Calculated properties

single silicon vacancy near the boundary between SiO$_{2}$ and (110) Si$_{0.75}$Ge$_{0.25}$ epitaxially strained to Si, 8.7 Å deep in Si$_{0.75}$Ge$_{0.25}$ from interface 1, site coordinated by 3 Ge and 1 Si by TASK (remark: one site in one model; one charge is only metastable; not converged with the cell's size; the same calculation in HSE06 missed its lab check) -> defect transition level (+2/+1) above E$_{V}$ of Si$_{0.75}$Ge$_{0.25}$ -0.55 eV, defect transition level (+1/0) above E$_{V}$ of Si$_{0.75}$Ge$_{0.25}$ -0.35 eV